DFT results

[PW6B95-D3(BJ)//ωB97X-D3(BJ)] the reactant complex of the gas-phase abstraction Rh(EtCp)(chd) + F → Rh(cyclo[CH2CHCHCHCHCH])(EtCp) + HF, doublet; chd: 1,3-cyclohexadiene (remark: not checked against measurements): relative enthalpy ΔH at 298 K (isolated reactants taken as zero) = -239.7 kJ mol⁻¹
[PBE0-D3(BJ)//ωB97X-D3(BJ)] encounter complex in the gas-phase addition reaction of MoOCl3 with N2H4 yielding Mo(NH2NH)(OH)Cl3, spin multiplicity 2 (remark: not checked against measurements): relative enthalpy ΔH at 298 K (isolated reactants taken as zero) = -137.6 kJ mol⁻¹
[ωB97M-V//ωB97X-D3(BJ)] reactant complex of the gas-phase ligand exchange B(CH3)3 + SiH3N(CH3)2 → B(CH3)2(N(CH3)2) + SiH3CH3, singlet spin state (remark: not checked against measurements): relative enthalpy ΔH at 298 K (isolated reactants taken as zero) = -45.9 kJ mol⁻¹
[ωB97M-V//ωB97X-D3(BJ)] pre-reactive complex for the oxidative addition reaction IrH(PF3)3 + CH3CH2I → IrH(C2H5)I(PF3)3 in the gas phase, singlet spin state (remark: not checked against measurements): relative enthalpy ΔH at 298 K (isolated reactants taken as zero) = -79.9 kJ mol⁻¹